Computed values

formula  theory  remark  result  observed
Fm-3m SrF2(111) on P3121 BiPO4(0001)  r²SCAN+rVV10 with HSE06 band edges  -  valence offset (film less substrate) -1.94 eV; conduction offset (film less substrate) 2.05 eV  -
hexagonal CdBr2(0001) [4H polytype]/cubic GaAs(111)A, lattice match 2  r²SCAN+rVV10 with HSE06 band edges  -  valence offset (film less substrate) -3.59 eV; conduction offset (film less substrate) -1.01 eV  -
cubic ThO2(111)/monoclinic La2Si2O7(001)  r²SCAN+rVV10 with HSE06 band edges  -  valence offset (film less substrate) 0.706 eV; conduction offset (film less substrate) -0.211 eV  -
cubic Ar(100)/tetragonal Ag2ZnSnS4(001)  r²SCAN+rVV10 with HSE06 band edges  -  valence offset (film less substrate) -5.53 eV; conduction offset (film less substrate) 3.56 eV  -
cubic BeTe(110)/orthorhombic SiS2(110), lattice match 2  r²SCAN+rVV10 with HSE06 band edges  -  valence offset (film less substrate) 1.61 eV; conduction offset (film less substrate) 0.119 eV  -
monoclinic BiVO4(010)/cubic Bi4Si3O12(100)  r²SCAN+rVV10 with HSE06 band edges  -  valence offset (film less substrate) 0.286 eV; conduction offset (film less substrate) -1.41 eV  -
rhombohedral Ge4As2Te7(0001)/tetragonal Sr4As2O(001)  r²SCAN+rVV10 with HSE06 band edges  -  valence offset (film less substrate) 0.318 eV; conduction offset (film less substrate) -1.27 eV  -
tetragonal MgF2(100)/hexagonal LiNbO2(0001)  r²SCAN+rVV10 with HSE06 band edges  -  valence offset (film less substrate) -8.74 eV; conduction offset (film less substrate) -1.47 eV  -
R-3m RbSmO2(0001) on Pnma CaSc2O4(100)  r²SCAN+rVV10 with HSE06 band edges  4f levels left out  valence offset (film less substrate) 0.390 eV; conduction offset (film less substrate) 0.0788 eV  -
HfO2(210) [Pca21]/hexagonal GaN(11-20)  r²SCAN+rVV10 with HSE06 band edges  -  valence offset (film less substrate) -1.79 eV; conduction offset (film less substrate) 1.05 eV  the interface of GaN with HfO2: valence band offset 0.3 eV (in size), conduction band offset 1.7 eV (HfO2's edge is the higher, ALD HfO2, XPS)
P21/m HfSe3(001) on Pm-3m Sr3BiN(110)  r²SCAN+rVV10 with HSE06 band edges  -  valence offset (film less substrate) -0.827 eV; conduction offset (film less substrate) -0.725 eV  -
cubic LiH(100)/tetragonal Pb2ZrTiO6(110) [perovskite (100)]  r²SCAN+rVV10 with HSE06 band edges  -  valence offset (film less substrate) 0.895 eV  -